{"compound": "trigonal Al2In4NAs5", "space_group": "No. 156", "system": "-1% (0001) biaxial strain", "method": "r²SCAN", "energy relative to the unstrained cell [meV/atom]": 2.237, "mean in-plane stress, positive in tension [GPa]": -1.431}
{"compound": "triclinic C10H18Br2N4Te2Sn", "space_group": "No. 2", "method": "HSE06+D3(BJ)", "calculated band gap [eV]": 3.7}
{"compound": "tetragonal Pd4MgSr2Sb3", "space_group": "No. 115", "system": "+2.4% (100) biaxial strain", "method": "PET-MAD-S 1.6 (machine-learned potential)", "volume [Å³/atom]": 23}
{"compound": "monoclinic C16H24Br4CuN2", "space_group": "No. 5", "method": "LDA", "largest spin moment on one atom [μB]": 0.412}
{"compound": "rhombohedral AgBaBr6", "space_group": "No. 166", "method": "r2SCAN-L", "density of states within about 0.2 eV of the Fermi level [states/eV per atom]": 0.402}
{"compound": "rhombohedral WTl3O3F3", "space_group": "No. 146", "method": "BLYP", "calculated smallest direct gap [eV]": 3.910}
{"compound": "orthorhombic Ni5Pt6Co", "space_group": "No. 65", "method": "PET-OMat-S (machine-learned potential)", "shear modulus (Hill average) [GPa]": 88.07, "Young's modulus (Hill average) [GPa]": 231.2, "Poisson's ratio (Hill average)": 0.313, "longitudinal speed of sound in a polycrystal [km/s]": 4.523, "transverse speed of sound in a polycrystal [km/s]": 2.361, "elastic Debye temperature [K]": 331.6}
{"compound": "tetragonal Hg4GeSTe4", "space_group": "No. 107", "method": "r²SCAN", "volume [Å³/atom]": 28}
{"compound": "rhombohedral InCuSTe", "space_group": "No. 160", "method": "r²SCAN", "bulk modulus [GPa]": 58}
{"compound": "trigonal AlMn8Ti3", "space_group": "No. 156", "method": "r²SCAN", "lattice constant a [Å]": 4.682, "lattice constant c [Å]": 7.718, "density [g/cm³]": 6.915, "mean distance to the nearest neighbour [Å]": 2.430}
{"compound": "orthorhombic FeCaOS", "space_group": "No. 36", "method": "r²SCAN", "formation energy [eV/atom]": -1.9}
{"compound": "cubic Cu7Nb", "space_group": "No. 225", "system": "+1.6% biaxial (001) strain at constant perpendicular cell length", "method": "PBEsol", "remark": "doubtful", "density of states within about 0.2 eV of the Fermi level [states/eV per atom]": 0.657, "largest spin moment on one atom [μB]": 0.872}
{"compound": "Al6As5Sb", "space_group": "P3m1", "method": "MACE-MPA-0+D3(BJ) (machine-learned potential)", "bulk modulus [GPa]": 84}
{"compound": "orthorhombic MgAsP", "space_group": "No. 21", "method": "vdW-DF-cx", "calculated band gap [eV]": 1.1}
{"compound": "monoclinic ZnCaBaSe3", "space_group": "No. 8", "method": "PBEsol", "formation energy [eV/atom]": -1.5}
{"compound": "monoclinic Sn2Fe2Ag4Se7S", "space_group": "No. 6", "system": "at 4 gigapascals", "method": "PBEsol+SOC", "density of states within about 0.4 eV of the Fermi level [states/eV per atom]": 0.383, "largest spin moment on one atom [μB]": 3.081, "largest orbital moment on one atom, in size [μB]": 0.107}